Computed values

| crystal | symmetry | functional | result |
|---|---|---|---|
| SrIrSiN | P4/nmm | r²SCAN | imaginary part of the dielectric constant due to interband transitions at 3 eV 7.0; imaginary part of the dielectric constant due to interband transitions at 5 eV 5.0 |
| hexagonal Y<sub>3</sub>Zr<sub>3</sub>IrTe<sub>2</sub> | P-62m, hexagonal | r²SCAN | principal component of the electric field gradient at the yttrium site -6.67 ×10²¹ V/m²; Y quadrupolar asymmetry parameter η<sub>Q</sub> 0.71; principal component of the electric field gradient at the zirconium site -6.51 ×10²¹ V/m²; Zr quadrupolar asymmetry parameter η<sub>Q</sub> 0.56; magnitude of C<sub>Q</sub>(Zr) 27.7 MHz; highest Zr NQR frequency 7.88 MHz |